Relaxed structures from a DFT study of interstitial Ag at the Te core of the 30° Shockley partial in CdTe (F-43m)

They can include metastable forms and reference structures, such as a clean host or a free molecule. Learned potentials proposed many of the starting structures, and made any amorphous part.

Carriers that the clean core traps (288 Cd and 288 Te atoms, charge -1), relaxed in r2SCAN:
576
Lattice="24.8616 -22.7179 1.0841 23.4425 22.7179 -1.3517 0 0 18.5481" pbc="T T T"
Cd 33.179 11.873 -0.667
Te 30.52 10.887 -0.552
Cd 17.086 11.753 -0.553
Te 17.123 14.615 -0.551
Te 19.814 7.054 -0.49
Te 27.888 7.087 -0.455
Cd 30.543 8.062 -0.529
Te 22.479 10.843 -0.489
Cd 25.154 11.8 -0.489
Te 25.174 14.64 -0.464
Cd 19.814 15.552 -0.474
Cd 27.851 15.613 -0.507
Cd 27.958 4.255 -0.359
Cd 22.488 7.998 -0.449
Te 19.88 18.404 -0.392
Te 27.898 18.446 -0.421
Cd 22.575 19.371 -0.373
Te 30.877 -0.51 -0.13
Cd 17.449 0.373 -0.051
Cd 25.519 0.467 -0.137
Cd 33.49 0.513 -0.127
Te 20.356 -4.252 0.128
Cd 31.102 -3.351 0.108
Cd 23.015 -3.312 0.06
Te 36.62 -4.215 0.206
Te 17.766 -8.036 0.345
Cd 36.6 -7.099 0.324
Cd 15.045 -3.246 0.344
Cd 12.418 -7.075 0.614
Cd 39.33 -3.389 0.606
Te 9.739 -8.031 0.731
Te 12.4 -4.279 0.69
Cd 7.136 -3.28 0.848
Te 39.592 -0.509 0.905
Te 47.587 -0.501 0.853
Cd 44.94 0.466 0.914
Te 7.235 -0.448 0.961
Cd 4.599 0.501 1.085
Te 4.871 3.334 1.325
Cd 7.595 4.253 1.335
Cd 39.952 4.378 1.322
Te 7.654 7.106 1.44
Te 39.928 7.181 1.407
Cd 37.233 0.758 1.564
Te 13.119 3.175 1.617
Te 37.251 3.514 1.637
Cd 10.373 7.976 1.554
Cd 34.537 8.133 1.627
Te 34.532 10.943 1.643
Cd 13.07 11.782 1.642
Te 15.763 7.031 1.735
Cd 15.777 4.165 1.785
Te 31.9 7.117 1.786
Cd 18.441 7.971 1.821
Te 18.444 10.829 1.773
Te 26.505 10.864 1.828
Cd 21.124 11.773 1.827
Cd 29.174 11.834 1.772
Te 21.156 14.622 1.845
Te 29.182 14.663 1.805
Te 21.267 3.299 1.936
Cd 31.938 4.295 1.869
Te 23.86 7.077 1.876
Cd 26.527 8.029 1.861
Cd 23.838 15.58 1.858
Te 23.896 18.422 1.94
Cd 26.581 19.401 1.905
Cd 13.6 0.305 1.988
Te 29.312 3.292 1.967
Cd 23.931 4.238 1.97
Te 26.874 -0.491 2.191
Te 34.871 -0.505 2.204
Cd 21.51 0.472 2.175
Cd 29.523 0.466 2.174
Te 18.873 -0.487 2.262
Cd 24.399 -18.446 2.44
Te 24.381 -4.257 2.383
Te 32.494 -4.269 2.441
Cd 27.05 -3.326 2.374
Te 21.714 -19.422 2.513
Te 24.471 -15.609 2.527
Cd 27.159 -14.658 2.5
Te 27.176 -11.816 2.524
Cd 29.864 -10.887 2.539
Te 21.782 -8.028 2.543
Te 29.85 -8.038 2.495
Cd 24.454 -7.091 2.484
Cd 35.186 -3.375 2.489
Cd 19.008 -3.31 2.454
Cd 19.175 -14.617 2.621
Te 35.245 -11.872 2.622
Cd 21.822 -10.855 2.568
Cd 32.54 -7.131 2.55
Te 16.37 -4.286 2.628
Te 19.146 -11.799 2.666
Te 37.946 -8.061 2.657
Cd 16.421 -7.095 2.671
Cd 13.772 -10.849 2.848
Cd 40.644 -7.162 2.849
Te 13.754 -8.04 2.915
Te 40.7 -4.295 2.923
Cd 43.412 -3.371 3.013
Cd 11.124 -3.278 3.035
Cd 8.412 -7.075 3.057
Te 8.44 -4.257 3.147
Te 43.592 -0.52 3.222
Cd 40.979 0.511 3.229
Te 11.188 -0.474 3.327
Cd 8.579 0.536 3.261
Te 3.267 -0.475 3.396
Cd 0.618 0.48 3.448
Te 41.183 3.317 3.624
Te 8.949 3.344 3.662
Cd 38.589 8.12 3.739
Cd 11.72 4.175 3.865
Te 11.701 7.042 3.896
Te 35.902 7.216 3.936
Cd 35.856 4.419 3.968
Cd 14.399 7.949 4.05
Te 14.408 10.823 3.975
Cd 33.18 11.875 3.971
Te 17.212 3.278 4.147
Cd 30.543 8.062 4.107
Te 22.48 10.848 4.149
Te 30.52 10.888 4.085
Cd 17.091 11.759 4.088
Cd 25.156 11.803 4.148
Te 17.125 14.62 4.087
Cd 27.852 15.614 4.13
Te 33.287 3.32 4.195
Cd 19.88 4.219 4.245
Te 19.817 7.066 4.153
Te 27.888 7.087 4.18
Cd 22.493 8.004 4.191
Te 25.175 14.642 4.173
Cd 19.816 15.554 4.165
Te 19.881 18.405 4.246
Te 27.898 18.447 4.213
Te 25.305 3.297 4.299
Cd 27.957 4.255 4.277
Cd 22.575 19.371 4.266
Te 14.904 -0.505 4.499
Te 22.873 -0.482 4.503
Te 30.876 -0.509 4.508
Cd 25.522 0.468 4.498
Cd 33.489 0.513 4.511
Cd 17.525 0.469 4.584
Cd 28.408 -18.444 4.732
Te 28.42 -4.264 4.703
Cd 23.023 -3.312 4.698
Cd 31.1 -3.349 4.744
Te 25.71 -19.404 4.754
Cd 20.426 -18.436 4.839
Te 28.49 -15.6 4.816
Cd 31.191 -14.674 4.848
Cd 25.833 -10.873 4.841
Te 25.806 -8.034 4.806
Cd 28.485 -7.108 4.806
Te 20.368 -4.261 4.771
Te 36.62 -4.217 4.842
Te 20.47 -15.607 4.932
Cd 23.152 -14.649 4.851
Te 23.152 -11.815 4.884
Te 31.213 -11.821 4.861
Cd 33.915 -10.922 4.941
Te 33.915 -8.053 4.877
Cd 20.433 -7.085 4.866
Cd 15.028 -3.283 4.946
Cd 17.803 -10.858 4.994
Te 17.77 -8.043 4.985
Cd 36.599 -7.102 4.959
Te 15.122 -11.787 5.154
Cd 39.33 -3.39 5.242
Cd 12.419 -7.084 5.251
Te 12.395 -4.279 5.35
Te 9.738 -8.028 5.369
Cd 7.139 -3.286 5.476
Te 39.592 -0.509 5.541
Te 47.584 -0.501 5.492
Te 7.249 -0.452 5.586
Cd 44.938 0.466 5.551
Cd 4.611 0.502 5.72
Cd 12.492 0.301 5.827
Te 4.881 3.334 5.961
Cd 7.61 4.248 5.993
Cd 39.953 4.378 5.959
Te 39.929 7.18 6.044
Te 7.66 7.102 6.086
Cd 37.233 0.758 6.2
Te 13.034 3.165 6.184
Cd 10.382 7.958 6.236
Te 37.252 3.514 6.274
Cd 34.537 8.134 6.264
Te 34.533 10.944 6.28
Cd 13.065 11.787 6.281
Cd 15.745 4.07 6.442
Te 15.739 6.967 6.376
Te 31.9 7.117 6.423
Te 18.435 10.809 6.411
Cd 29.173 11.832 6.409
Te 29.179 14.66 6.442
Cd 31.937 4.295 6.506
Te 23.863 7.078 6.513
Cd 18.408 7.945 6.461
Cd 26.531 8.029 6.498
Te 26.505 10.864 6.465
Cd 21.115 11.762 6.466
Te 21.153 14.613 6.483
Cd 23.835 15.577 6.495
Cd 26.584 19.399 6.542
Te 21.274 3.298 6.579
Te 29.31 3.293 6.604
Cd 23.937 4.239 6.609
Te 23.898 18.42 6.577
Te 26.873 -0.491 6.829
Te 34.872 -0.505 6.84
Cd 21.519 0.469 6.809
Cd 29.522 0.466 6.812
Te 18.882 -0.48 6.895
Te 24.382 -4.256 7.024
Cd 27.051 -3.325 7.012
Te 21.712 -19.422 7.149
Cd 24.396 -18.445 7.077
Cd 27.157 -14.657 7.135
Te 29.85 -8.037 7.13
Cd 24.454 -7.09 7.123
Te 32.494 -4.268 7.076
Cd 35.187 -3.376 7.126
Cd 18.992 -3.307 7.073
Te 24.47 -15.609 7.163
Te 27.175 -11.815 7.159
Cd 21.823 -10.855 7.207
Cd 29.863 -10.886 7.174
Te 21.782 -8.028 7.185
Cd 32.539 -7.129 7.182
Cd 19.175 -14.618 7.26
Te 35.247 -11.885 7.271
Te 19.147 -11.8 7.305
Te 37.945 -8.058 7.294
Cd 16.421 -7.081 7.301
Te 16.358 -4.276 7.259
Cd 13.772 -10.847 7.484
Cd 40.643 -7.16 7.487
Te 13.757 -8.038 7.553
Te 40.699 -4.294 7.56
Cd 8.407 -7.076 7.698
Cd 43.411 -3.371 7.65
Cd 11.085 -3.216 7.667
Te 8.426 -4.261 7.786
Te 43.591 -0.52 7.86
Cd 8.645 0.427 7.901
Cd 40.978 0.511 7.867
Te 3.27 -0.476 8.027
Cd 0.621 0.479 8.082
Te 11.234 -0.485 8.159
Te 8.93 3.28 8.31
Te 41.183 3.316 8.261
Cd 38.589 8.121 8.375
Cd 11.702 4.032 8.523
Te 11.709 6.947 8.549
Cd 35.856 4.42 8.605
Te 35.902 7.216 8.572
Te 14.402 10.812 8.607
Cd 33.179 11.873 8.608
Cd 14.38 7.937 8.673
Cd 30.543 8.061 8.745
Te 30.52 10.887 8.723
Cd 17.086 11.752 8.721
Te 17.123 14.615 8.723
Te 17.2 3.226 8.792
Te 33.287 3.32 8.832
Te 19.813 7.054 8.784
Te 27.888 7.087 8.819
Cd 22.487 7.997 8.825
Te 22.479 10.843 8.785
Cd 25.154 11.8 8.785
Te 25.174 14.639 8.81
Cd 19.814 15.552 8.8
Cd 27.85 15.613 8.768
Te 25.306 3.296 8.938
Cd 19.852 4.202 8.873
Cd 27.958 4.255 8.915
Te 19.88 18.404 8.882
Te 27.897 18.445 8.853
Cd 22.574 19.371 8.901
Te 14.865 -0.558 8.963
Te 22.869 -0.481 9.144
Te 30.877 -0.51 9.144
Cd 25.52 0.467 9.137
Cd 33.49 0.513 9.147
Cd 17.448 0.373 9.226
Te 28.422 -4.265 9.34
Cd 23.015 -3.312 9.334
Te 25.71 -19.404 9.389
Cd 28.408 -18.445 9.364
Te 25.807 -8.035 9.443
Cd 28.487 -7.109 9.444
Te 20.356 -4.251 9.402
Cd 31.102 -3.351 9.382
Cd 20.426 -18.437 9.477
Te 28.485 -15.6 9.451
Cd 23.153 -14.65 9.488
Cd 31.183 -14.668 9.481
Te 23.154 -11.817 9.521
Te 31.211 -11.816 9.497
Cd 25.834 -10.874 9.479
Te 33.913 -8.041 9.512
Cd 20.428 -7.075 9.503
Te 36.62 -4.215 9.48
Te 20.471 -15.608 9.569
Cd 17.802 -10.853 9.629
Cd 33.91 -10.906 9.572
Te 17.766 -8.037 9.618
Cd 36.6 -7.099 9.598
Cd 15.046 -3.248 9.619
Te 15.122 -11.786 9.79
Cd 12.418 -7.076 9.887
Cd 39.33 -3.389 9.88
Te 9.739 -8.032 10.005
Te 12.401 -4.281 9.963
Cd 7.136 -3.281 10.122
Te 47.587 -0.501 10.127
Te 39.592 -0.509 10.179
Te 7.233 -0.448 10.236
Cd 44.94 0.466 10.188
Cd 4.597 0.501 10.359
Te 4.871 3.334 10.599
Cd 7.594 4.253 10.61
Cd 39.952 4.378 10.596
Te 7.654 7.106 10.715
Te 39.928 7.181 10.681
Cd 37.233 0.758 10.838
Cd 10.373 7.976 10.827
Te 13.117 3.178 10.89
Te 37.251 3.514 10.911
Cd 34.537 8.133 10.901
Te 34.532 10.942 10.917
Cd 13.07 11.782 10.916
Te 15.762 7.03 11.009
Te 18.444 10.828 11.047
Cd 29.173 11.833 11.046
Cd 15.777 4.163 11.06
Cd 31.938 4.295 11.143
Te 23.859 7.077 11.15
Te 31.9 7.116 11.06
Cd 18.441 7.971 11.095
Cd 26.527 8.028 11.135
Te 26.505 10.864 11.102
Cd 21.124 11.772 11.101
Te 21.156 14.621 11.119
Te 29.181 14.662 11.079
Cd 23.838 15.58 11.132
Te 21.266 3.299 11.21
Te 29.312 3.292 11.241
Cd 23.931 4.238 11.244
Te 23.896 18.422 11.214
Cd 26.581 19.401 11.179
Cd 13.578 0.305 11.252
Cd 21.512 0.472 11.448
Cd 29.524 0.466 11.448
Te 18.875 -0.487 11.536
Te 26.875 -0.492 11.465
Te 34.871 -0.505 11.478
Cd 27.05 -3.326 11.648
Cd 24.399 -18.445 11.714
Te 24.381 -4.257 11.657
Te 32.494 -4.269 11.715
Cd 19.008 -3.31 11.727
Te 21.714 -19.422 11.787
Te 24.471 -15.609 11.801
Cd 27.159 -14.658 11.774
Te 27.176 -11.816 11.798
Cd 21.822 -10.855 11.842
Cd 29.864 -10.887 11.814
Te 21.782 -8.028 11.817
Te 29.85 -8.038 11.769
Cd 24.454 -7.091 11.758
Cd 32.539 -7.131 11.824
Cd 35.186 -3.375 11.763
Cd 19.175 -14.617 11.896
Te 35.245 -11.872 11.896
Te 19.146 -11.799 11.94
Te 37.946 -8.061 11.931
Cd 16.422 -7.098 11.945
Te 16.372 -4.289 11.902
Cd 13.772 -10.85 12.122
Cd 40.644 -7.162 12.123
Te 13.754 -8.041 12.188
Te 40.699 -4.295 12.197
Cd 8.411 -7.076 12.332
Cd 43.412 -3.371 12.287
Cd 11.124 -3.282 12.309
Te 8.44 -4.258 12.421
Te 43.592 -0.52 12.496
Cd 8.578 0.536 12.536
Cd 40.979 0.511 12.504
Te 11.185 -0.478 12.608
Te 3.265 -0.475 12.67
Cd 0.617 0.48 12.722
Te 8.949 3.344 12.936
Te 41.183 3.317 12.898
Cd 38.589 8.12 13.013
Cd 11.72 4.176 13.14
Cd 35.856 4.419 13.242
Te 11.701 7.043 13.171
Te 35.902 7.216 13.21
Te 14.408 10.824 13.249
Cd 33.18 11.875 13.245
Cd 14.399 7.949 13.324
Te 17.212 3.277 13.422
Te 19.817 7.066 13.427
Cd 30.543 8.062 13.381
Te 22.48 10.848 13.423
Te 30.52 10.888 13.359
Cd 17.091 11.759 13.362
Cd 25.156 11.803 13.422
Te 17.125 14.62 13.361
Te 25.175 14.642 13.447
Cd 19.816 15.554 13.439
Cd 27.851 15.614 13.404
Te 33.287 3.32 13.469
Cd 19.88 4.219 13.518
Te 27.888 7.087 13.454
Cd 22.492 8.004 13.465
Te 19.881 18.405 13.52
Te 27.898 18.447 13.487
Cd 22.575 19.371 13.54
Te 25.305 3.297 13.573
Cd 27.957 4.255 13.551
Te 14.905 -0.51 13.76
Te 22.874 -0.482 13.777
Te 30.876 -0.509 13.782
Cd 25.523 0.468 13.772
Cd 33.489 0.513 13.785
Cd 17.523 0.467 13.859
Te 25.71 -19.404 14.028
Cd 28.408 -18.443 14.007
Te 20.369 -4.261 14.045
Te 28.42 -4.264 13.977
Cd 23.024 -3.312 13.972
Cd 31.1 -3.349 14.018
Cd 20.426 -18.436 14.113
Te 28.489 -15.6 14.09
Cd 31.191 -14.674 14.122
Cd 23.151 -14.649 14.125
Te 31.213 -11.821 14.135
Cd 25.833 -10.873 14.115
Te 25.806 -8.034 14.08
Cd 20.433 -7.085 14.14
Cd 28.485 -7.108 14.08
Te 36.62 -4.217 14.116
Te 20.47 -15.607 14.206
Te 23.152 -11.815 14.158
Cd 33.915 -10.922 14.215
Te 33.915 -8.053 14.151
Cd 36.599 -7.101 14.233
Cd 15.029 -3.284 14.219
Cd 17.803 -10.859 14.268
Te 17.771 -8.044 14.26
Te 15.122 -11.787 14.428
Cd 12.42 -7.086 14.524
Cd 39.33 -3.39 14.516
Te 9.738 -8.029 14.643
Te 12.396 -4.282 14.623
Cd 7.139 -3.285 14.751
Te 39.592 -0.51 14.815
Te 47.584 -0.501 14.766
Cd 44.938 0.466 14.825
Te 7.247 -0.451 14.86
Cd 4.609 0.502 14.994
Cd 12.508 0.3 15.102
Te 4.881 3.334 15.235
Cd 39.953 4.378 15.233
Cd 7.61 4.248 15.268
Te 39.929 7.181 15.318
Te 7.66 7.101 15.36
Cd 37.233 0.758 15.474
Te 13.036 3.167 15.458
Te 37.252 3.514 15.548
Cd 10.382 7.957 15.511
Cd 34.537 8.134 15.537
Te 34.533 10.943 15.554
Cd 13.065 11.787 15.555
Cd 15.746 4.072 15.717
Te 15.74 6.968 15.65
Te 31.9 7.117 15.697
Cd 18.409 7.946 15.735
Te 18.436 10.809 15.685
Te 26.505 10.864 15.739
Cd 21.115 11.762 15.74
Cd 29.173 11.832 15.683
Te 29.179 14.66 15.716
Cd 31.937 4.295 15.78
Te 23.864 7.078 15.787
Cd 26.531 8.029 15.772
Te 21.153 14.614 15.757
Cd 23.835 15.577 15.769
Cd 26.584 19.399 15.816
Te 21.274 3.298 15.852
Te 29.31 3.293 15.878
Cd 23.937 4.239 15.883
Te 23.898 18.42 15.851
Te 26.873 -0.491 16.104
Te 34.872 -0.505 16.115
Cd 21.52 0.469 16.082
Cd 29.522 0.466 16.086
Te 18.884 -0.48 16.168
Te 24.382 -4.256 16.298
Te 32.494 -4.268 16.35
Cd 18.993 -3.308 16.348
Cd 27.051 -3.325 16.287
Te 21.712 -19.422 16.423
Cd 24.396 -18.445 16.351
Te 24.47 -15.608 16.437
Cd 27.157 -14.657 16.409
Te 27.175 -11.815 16.433
Cd 29.863 -10.886 16.448
Te 29.85 -8.037 16.404
Cd 24.454 -7.09 16.397
Cd 35.187 -3.376 16.4
Cd 19.175 -14.618 16.534
Te 35.247 -11.885 16.545
Cd 21.823 -10.855 16.481
Te 21.782 -8.028 16.459
Cd 32.539 -7.129 16.456
Te 16.358 -4.276 16.533
Te 19.147 -11.8 16.58
Te 37.945 -8.058 16.568
Cd 16.421 -7.08 16.575
Cd 13.773 -10.847 16.758
Te 13.757 -8.038 16.827
Cd 40.643 -7.16 16.761
Te 40.699 -4.294 16.834
Cd 43.411 -3.37 16.924
Cd 11.085 -3.218 16.939
Cd 8.407 -7.077 16.972
Te 8.426 -4.261 17.06
Te 43.591 -0.52 17.134
Cd 40.978 0.511 17.141
Cd 8.647 0.428 17.173
Te 3.27 -0.476 17.302
Te 11.235 -0.487 17.427
Cd 0.621 0.479 17.356
Te 41.183 3.317 17.535
Te 8.931 3.281 17.584
Cd 38.589 8.121 17.65
Cd 11.705 4.031 17.798
Te 11.71 6.946 17.823
Te 35.902 7.216 17.846
Cd 35.856 4.42 17.879
Cd 14.38 7.938 17.947
Te 14.402 10.812 17.881
Te 17.201 3.227 18.066
Te 33.287 3.32 18.106
Cd 19.853 4.203 18.147
Te 14.865 -0.556 18.236
Te 25.306 3.296 18.213
Te 22.869 -0.481 18.419
Cd 28.408 -18.445 18.638
Te 28.422 -4.265 18.614
Te 25.71 -19.404 18.663
Te 28.485 -15.6 18.725
Te 25.808 -8.035 18.717
Cd 28.487 -7.109 18.718
Cd 20.426 -18.437 18.751
Te 20.471 -15.608 18.844
Cd 23.153 -14.65 18.763
Cd 31.183 -14.669 18.755
Te 23.154 -11.817 18.795
Te 31.211 -11.816 18.771
Cd 25.835 -10.874 18.753
Cd 33.91 -10.906 18.846
Te 33.913 -8.041 18.786
Cd 20.428 -7.076 18.777
Cd 17.802 -10.852 18.904
Te 15.122 -11.785 19.065
